Calculations on an ordered monolayer of the carboxylic acid C19H38O2 (R-COOH → RCOO* + ½ H2, R = octadecyl) on bare Cu(111) (3.64 molecules per nm², 1 per cell) with r²SCAN+rVV10 on rev-vdW-DF2 geometries (remark: not checked against measurements) yield an energy change per molecule on reaction of the gas with the uncoated surface (negative if energy is released) of -2.29 eV and a substrate work function before coating of 4.95 eV.